Calculated properties

formula  space group  system  theory  remark  result
reaction BH3* + Cl* → BH2* + HCl* on Ru(0001) precovered with 5.9 Cl per nm²  -  1.02 nm² cell  harmonic transition-state theory on RPBE//rev-vdW-DF2  -  log10 of the forward rate constant in site⁻¹ s⁻¹ at 200 °C and unit coverages -5.8; log10 of the forward rate constant in site⁻¹ s⁻¹ at 300 °C and unit coverages -2.5; log10 of the forward rate constant in site⁻¹ s⁻¹ at 400 °C and unit coverages -0.2; log10(k_rev/s⁻¹) at 300 °C, per site at unit coverages 2.0
ZnO (zinc oxide)  -  palladium incorporated on the zinc sublattice (PdZn), charge +1, spin 3/2, about C3v symmetry, nucleus: O with 3 Zn at 2.01 Å and 1 Pd at 2.06 Å, 2.06 Å from the atom with the most spin  PBEsol on HSE06 geometries  -  a_iso(¹⁷O) -19.5 MHz; axial component of the ¹⁷O hyperfine tensor, (A∥ − A_iso)/2 -9.85 MHz; oxygen-17 quadrupole coupling constant (QCC) -2.87 MHz; atomic spin population (Voronoi partitioning) 0.279 electrons
aqueous cleavage of the Si-O bond of SiF-O at a corner of the cube Si8O12, whose other corners bear H (a cluster model of SiO2) by F⁻  -  3 further explicit waters, etchant at 1 mol/L, associative path  ωB97M-V/C-PCM//B3LYP-D4  this method missed its lab check  G_rel of the reactant complex (RC) at 25 °C, with the infinitely separated reactants set to zero 41.5 kJ mol⁻¹; ΔG of TS1 for Si-F bond formation at 25 °C with respect to the separate reactants 44.1 kJ mol⁻¹; ΔG of the adduct intermediate with respect to the separate reactants at 25 °C 17.3 kJ mol⁻¹; G(TS2) − G(separated reactants) for the Si–O bond-breaking step at 25 °C 64.0 kJ mol⁻¹; Gibbs free energy of the product complex relative to the separated reactants at 25 °C 1.3 kJ mol⁻¹
MgZn3Se4 (magnesium zinc selenide)  P-43m  carbon at an interstitial site (C_{i}), an ordered alloy  HSE06 hybrid DFT  a lower state may be missing; this method missed its lab check  highest stable charge q 2 e; q_min (lowest stable charge state) -1 e
Ni(CH2CHCH2)2* dissociation to Ni(CH2CHCH2)(CH2CHCH)* and H* on the Ni/Si-terminated NiSi(111) surface at a preadsorbed CH3 coverage of 5.2 nm⁻²  -  1.16 nm² cell  RPBE//rev-vdW-DF2  the surface itself rearranges; the layer rearranges into a higher form than its reference, and a lower one may exist  apparent activation energy relative to the gas-phase reactant 3.47 eV
rutile (TiO2)  -  technetium incorporated on the titanium sublattice (TcTi), charge +2, spin 1/2, about C2 symmetry, nucleus: Ti with 6 O at 1.93 to 2.07 Å, 3.63 Å from the atom with the most spin, mean of 4 alike  DD-PBE0 on HSE06 geometries  -  atomic spin population (Voronoi partitioning) 0.008 electrons
reaction Ni(CH2CHCH2)(Cp)* → Ni(cyclo[CCHCHCHCH])(CH2CHCH2)* + H* on Ni-terminated δ-Ni2Si(100) (axes b < a < c) precovered with 13.4 Si per nm²  -  1.05 nm² cell  r²SCAN+rVV10//rev-vdW-DF2  the same calculation in rev-vdW-DF2 missed its lab check on clean surfaces' barriers; the surface itself rearranges; DFT didn't follow the whole path  forward activation barrier from the adsorbed reactant 1.11 eV; apparent activation energy relative to the gas-phase reactant -1.49 eV
amorphous Ga2O3  -  O atom (bonded to 3 Ga; 3.87 Å from the defect) at interstitial H (charge -1; as a hydroxyl; nearest metals Ga at 2.4 Å, Ga at 2.5 Å, Ga at 2.6 Å, Ga at 2.6 Å and Ga at 2.9 Å)  r2SCAN meta-GGA  not checked against measurements; a learned potential made the glass; metals trap two of the electrons; includes a lasting rearrangement of the glass; without the cell's charged background, about 0.2 eV higher per unit of positive charge; with the core hole its sign may differ  ΔE_B(O 1s, initial state) with respect to the pristine-film O average -0.89 eV; initial-state ΔBE(O 1s) vs. the same atom without the defect 0.06 eV
O vacancy near the interface of SiO2 on a Si0.5Ge0.5(001) layer strained to the Si lattice  -  2.0 Å into the amorphous SiO2 from interface 1, total charge 0, reaction: Si-Si + H2 → Si-H + H-Si  HSE06 hybrid DFT  one path at one site in one model; may include a change elsewhere in the stack; not checked against measurements  IS energy referenced to the separated reactants, neutral site and gas-phase H2 0.29 eV; energy of the transition state with respect to the neutral site plus free H2 2.13 eV; FS energy referenced to the separated reactants, neutral site and gas-phase H2 -0.33 eV
4H-SiC  -  platinum incorporated on the silicon sublattice (PtSi), 4H polytype, charge +1, spin 1/2, on the hexagonal site of Si, about Cs symmetry, nucleus: C with 4 Si at 1.88 to 1.89 Å, 4.79 Å from the atom with the most spin  HSE06 hybrid DFT  -  A_iso(¹³C) 10.9 MHz; dipolar ¹³C hyperfine coupling constant T (A∥ = a_iso + 2T) 2.29 MHz; atomic spin population (Voronoi partitioning) 0.021 electrons; s-projected spin magnetization within the atom's PAW sphere 0.002 electrons; l = 1 component of the spin population in the atom's PAW sphere 0.012 electrons
amorphous Ga-Zn mixed oxide with a molar Ga-to-Zn ratio of 2:1  -  O atom (bonded to 3 Ga at 1.86 to 1.93 Å), defect-free, quenched sample 4  r2SCAN meta-GGA  such values missed their lab check; a learned potential made the glass  ¹⁷O NMR quadrupolar coupling parameter C_Q 5.86 MHz; EFG asymmetry parameter η 0.58
a single W adatom on Cu(110) under 3% of biaxial tension  -  -  RPBE  not checked against measurements; the adatom is metastable, as it's lower once it enters or rearranges the surface; functionals disagree on its spin  hopping diffusion barrier E_hop along the next-easiest direction after the easiest 1.558 eV; exchange diffusion barrier with a surface atom 0.094 eV
adsorbate-free Pt(111)  -  C atom (in CH3; bonded to 3 H, and to Pt of the surface) of the adsorbed product of the step AlMe2(OiPr) → AlMe(OiPr)* + Me*, coverage 0.94 per nm²  RPBE ΔSCF on r²SCAN+rVV10 geometries  its lab check passed, but had no case like this; the program warned about the relaxation's electronic state; the product may have lower forms  BE(C 1s) relative to the Fermi edge with single-line experimental calibration 282.95 eV
amorphous CaMgSi2O6 network  -  reaction Ca-O + NH3 → Ca-NH2 + H-O of one molecule with one Ca-O bond, at one 2.36 Å bond picked as typical, with the attacked Ca bonded to 6 O, and the leaving O to 1 Si, 1 Mg and 1 Ca at angles of 104° and 129° to the bond, in the product  r²SCAN+rVV10  a learned potential made the glass; other bonds change too; the attacked bond doesn't fully break  atoms-in-molecules (AIM) charge on the Ca undergoing attack 1.63 e; q_Bader(leaving O) -1.53 e; q_Bader(N of the molecule) -1.59 e; Bader charge of the transferred hydrogen 0.67 e
GaN (P63mc) with Zr on 1.39% of the Ga sites (6.1×10²⁰ cm⁻³)  -  periodic array of neutral dopants, at the undoped r2SCAN lattice, no spin-orbit coupling  TASK on r²SCAN geometries  not checked against measurements  band center of the lowest Zr d-derived CB state above the valence-band maximum 4.48 eV; bottom of the lowest-lying zirconium d band within the conduction band, with respect to the VBM 4.44 eV; E_top − E_VBM of the lowest Zr d resonance in the conduction band 4.52 eV; occupancy of the lowest Zr d level in the conduction band 0.0 %; fraction on Zr of the lowest Zr d level in the conduction band 63 %
Ti2AlC (titanium aluminum carbide)  P6_3/mmc  He trapped at a vacancy of Ti, He next to 3 Ti, one Al atom moved from its own site to a site of Ti  r²SCAN+rVV10 on rescaled r²SCAN geometries  not checked against measurements; the lone vacancy reconstructs, with one Al atom moved from its own site to a site of Ti  E_b of interstitial He to the vacancy (no ZPE, E_b > 0 for attraction) 1.88 eV; He–vacancy binding energy (relative to interstitial He, positive for attraction, with r2SCAN ZPE correction) 1.89 eV
GaN (gallium nitride)  -  defect pair of the gallium vacancy and scandium incorporated on the gallium sublattice (VGa–ScGa), charge -2, spin 1/2, about C1 symmetry, nucleus: Sc with 4 N at 1.94 to 2.17 Å, part of the defect, 4.59 Å from the atom with the most spin  HSE06 hybrid DFT  not checked against measurements; the sign means little, as η is near 1  ⁴⁵Sc quadrupolar coupling constant C_Q 25.4 MHz; EFG asymmetry parameter η 0.91
amorphous In-Zn oxide (In:Zn = 1:1)  -  Zn atom (bonded to 4 O; 2.85 Å from the defect) at an O vacancy (charge +2; the missing O was bonded to 2 In and 2 Zn; nearest metals Zn at 2.4 Å, In at 2.5 Å, Zn at 2.7 Å, In at 2.8 Å and Zn at 2.9 Å)  LAK on r²SCAN geometries  such values missed their lab check; a learned potential made the glass  C_Q (e²qQ/h) of ⁶⁷Zn 21.1 MHz
adsorbate-free Ir(111)  -  Cl atom (bonded to In) of intact adsorbed InCl3, coverage 0.98 per nm²  r²SCAN ΔSCF on r²SCAN+rVV10 geometries  not checked against measurements; at best metastable, as a reacted form is lower; a charge-transfer final state, so the main line may lie higher  Cl 2p3/2 binding energy shift relative to Cl bonded to In in gas-phase InCl3 (work function of the adsorbate-free surface added) -2.59 eV; electronic relaxation part of the work-function-corrected chlorine 2p3/2 XPS shift vs. Cl attached to In in InCl3 vapour (Φ of the adsorbate-free surface added) -1.90 eV
amorphous In-Zn oxide (In:Zn = 1:2)  -  Zn atom (bonded to 3 O; to 4 O without the defect; 1.66 Å from the defect) at an O vacancy with one H 2.6 Å away (charge -1; as H on metal; the missing O was bonded to 2 In and 1 Zn; the metals nearest to the vacant site are Zn at 1.7 Å, In at 1.7 Å, In at 1.9 Å, In at 3.2 Å and Zn at 3.7 Å)  r2SCAN meta-GGA  such values missed their lab check; a learned potential made the glass; metals trap two of the electrons, and in HSE06 such forms are almost never as stable as charge +1  C_Q (e²qQ/h) of ⁶⁷Zn -9.5 MHz; EFG asymmetry parameter η 0.81
H/Si(100)-(2×1) with one H at each end of every dimer  -  reaction Si-H* + Zr(MeCp)2Me(OMe) → Si-Zr(MeCp)2(OMe)* + CH4 (ligand exchange on a hydrogen-ended surface), 1.18 nm² cell  HSE06-D3(BJ)//r²SCAN+rVV10  its k-points omit Γ, so the gap may be too wide  calculated pre-reaction bandgap of the thin slab with surface states included 2.12 eV; highest occupied level of the slab relative to the vacuum level before the reaction -5.50 eV; slab LUMO energy relative to vacuum before the reaction step -3.38 eV; calculated band gap of the thin slab after the reaction step (surface states included, any gas-phase product removed) 2.10 eV; E_HOMO (slab, vs. vacuum, after reaction, any gas product removed) -4.26 eV; lowest unoccupied eigenvalue of the final-state slab (E_vac = 0, any gas-phase product removed) -2.16 eV
La-for-W substitution in amorphous Ni55W45  -  mean over sites  r2SCAN meta-GGA  a learned potential made the glass  QTAIM charge of La 1.03 e; atoms-in-molecules (AIM) volume of La 18.0 Å³; magnetic moment of the lanthanum atom, m(La) 0 Bohr magnetons; shortest interatomic distance from La 2.63 Å
the aqueous cleavage of the Si-C bond of SiF3-C(SiH3)3 (a cluster model of SiC or SiCO) by HF2⁻  -  3 further explicit waters, etchant at 1 mol/L, associative path  ωB97M-V/SMD//B3LYP-D4  this method missed its lab check  G_rel of the reactant complex (RC) at 25 °C, with the infinitely separated reactants set to zero 33.5 kJ mol⁻¹; relative Gibbs energy of intermediate 1 (adduct, 25 °C, separated reactants = 0) -4.1 kJ mol⁻¹; G(TS2) − G(separated reactants) for the Si–F bond-forming and H-transfer step at 25 °C 5.3 kJ mol⁻¹; G_rel of intermediate 2 (adduct, 25 °C, reference: reactants at infinite separation) -3.9 kJ mol⁻¹; relative free energy ΔG of the bond-cleaved intermediate Int3 bearing a new group on the centre at 25 °C (separated reactants taken as zero) 72.1 kJ mol⁻¹; Gibbs free energy of the product complex relative to the separated reactants at 25 °C -119.0 kJ mol⁻¹
amorphous In-Ga-Zn oxide (In:Ga:Zn = 3:2:1)  -  Ga atom (bonded to 5 O; 2.40 Å from the defect) at interstitial H (charge +1; as a hydroxyl; nearest metals Ga at 2.4 Å, Zn at 2.4 Å, Zn at 2.6 Å, In at 2.6 Å and In at 2.7 Å)  r2SCAN meta-GGA  such values missed their lab check; a learned potential made the glass  NQCC C_Q for Ga-71 22.0 MHz; EFG asymmetry parameter η 0.67
chlorinated monoclinic HfO2(-111) (2.3 terminal Cl nm⁻², 6.9 bridging Cl nm⁻²)  -  recoil ejection of HfCl3 from the surface, kick along the outward normal to the group HfCl3 as a whole with ligands that it shared with its neighbours, which has 4 Hf-O and 5 Cl-Hf bonds to the surface and whose Hf lies 2.16 Å below the highest atom, 1.31 nm² cell at 0 K, one trajectory after a recoil of 17.21 eV  r²SCAN molecular dynamics  may be off, as the trajectory didn't conserve energy well  force on the HfCl3 group directed back towards the surface at 15.9 fs 6.78 eV/Å; force on the HfCl3 group directed back towards the surface at 32.57 fs 5.47 eV/Å; force on the HfCl3 group directed back towards the surface at 52.89 fs 3.78 eV/Å; force on the HfCl3 group directed back towards the surface at 73.44 fs 4.42 eV/Å; force on the HfCl3 group directed back towards the surface at 97.57 fs 3.53 eV/Å; force on the HfCl3 group directed back towards the surface at 124.53 fs 3.15 eV/Å
alpha-Al2O3  R-3c  Y on Al's site next to interstitial O, charge +1, spin 1/2, about C1 symmetry, nucleus: O with 4 Al at 1.86 to 2.03 Å, 2.33 Å from the atom with the most spin  HSE06 hybrid DFT  -  smallest-magnitude principal value of the ¹⁷O hyperfine tensor -4.19 MHz; ¹⁷O HFC principal value A_ii (second largest in magnitude) -4.32 MHz; oxygen-17 hyperfine interaction tensor eigenvalue farthest from zero -57.4 MHz; core spin-polarisation contribution to A_iso(¹⁷O) 14.6 MHz
β-Si3N4(0001) (NH2: 6.0 nm⁻², NH: 6.0 nm⁻²)  -  band of the scissor of NH2 bonded to Hf and Si (3 modes per cell) at the reacting site after the step N-H* + HfBr4 → N-HfBr3* + HBr, 1.5 nm² cell  rev-vdW-DF2  such values missed their lab check in r2SCAN+rVV10; the product may have lower forms  intensity-weighted band center in the harmonic approximation 1504 cm^-1
amorphous InGaZnO4 (cooled at 270 K/ps)  -  O atom (bonded to 2 In and 1 Zn; 3.66 Å from the defect) at an O vacancy with one H 3.6 Å away (charge -1; as H on metal; the missing O was bonded to 2 In and 1 Ga; the metals nearest to the vacant site are Zn at 1.5 Å, In at 1.9 Å, Zn at 2.1 Å, Zn at 2.6 Å and Ga at 3.0 Å)  LAK on r²SCAN geometries  such values missed their lab check; a learned potential made the glass; metals trap two of the electrons, and in HSE06 such forms are almost never as stable as charge +1; includes a lasting rearrangement of the glass  ¹⁷O NMR quadrupolar coupling parameter C_Q 4.73 MHz
h-BN  P63/mmc  Al on B's site next to B on N's site, at the measured lattice, charge +3, spin 1/2, about Cs symmetry, nucleus: Al with 3 N at 1.98 to 1.99 Å and 1 B at 2.13 Å, part of the defect, 2.13 Å from the atom with the most spin  r²SCAN on HSE06 geometries  the isotropic part lacks core polarization  ²⁷Al isotropic hyperfine coupling constant 180 MHz; ²⁷Al anisotropic hyperfine constant b (A∥ = a + 2b) 6.24 MHz
bare Au(111) substrate  -  ordered monolayer of the phosphonic acid C12H24F3O3P (R-PO(OH)2 → RPO3H* + ½ H2, R = 12,12,12-trifluorododecyl), 3.92 molecules per nm², 2 per cell  rev-vdW-DF2  not checked against measurements; without the herringbone reconstruction  per-molecule reaction energy ΔE_r (from the uncoated surface and gaseous reactant, ΔE_r < 0 favorable) -1.37 eV; reaction energy per unit area relative to the uncoated surface and gas-phase molecules (negative = favorable) -5.4 eV/nm²; Φ_bare 5.49 eV
amorphous In-Zn mixed oxide with a molar In-to-Zn ratio of 1:5  -  Zn atom (bonded to 4 O; 2.88 Å from the defect) at an O vacancy (charge +2; the missing O was bonded to 4 Zn; nearest metals Zn at 1.9 Å, Zn at 2.0 Å, Zn at 2.1 Å, Zn at 2.9 Å and Zn at 3.3 Å)  HSE06 on r²SCAN geometries  such values missed their lab check; a learned potential made the glass  C_Q (e²qQ/h) of ⁶⁷Zn 17.1 MHz
perovskite BaZrO3 with 1 Zr vacancy and 2 O vacancies in 8 formula units  -  lowest arrangement found, stress-free, space group Pm, pseudocubic axes a ≤ b ≤ c  DFT-LDA  not checked against measurements; includes local shifts around the defects  average polar displacement of Zr along a 0.040 Å; average polar displacement of Zr along b 0.060 Å; average polar displacement of Zr along c 0.000 Å